Formula & Space group & System & Method & Work function [eV] \\
\hline
ZrNbMn$_{2}$(110) slab & Fm$\bar{3}$m, cubic & thickness t = 4.4 Å & DFT-r2SCAN & 3.9 \\